hydroxyl-covered monoclinic ZrO2(-111) with a bridging OH density of 4.5 × 10¹⁴ cm⁻², Al atom (bonded to 2 C and Cl, and to 2 O of the surface) of intact adsorbed AlMe2Cl, surface concentration Γ = 0.75 nm⁻² | r2SCAN+rVV10 (remark: partly dissociated, with a bond stretched by over 18%; a bond of the surface opens) | shortest bond length Al-C: 1.97 Å | longest bond length Al-C: 1.99 Å | bond length Al-Cl: 2.61 Å | shortest bond length Al-O (to the surface): 1.86 Å | longest bond length Al-O (to the surface): 1.90 Å | height above the adsorbate-free surface's top heavy atom: 0.9 Å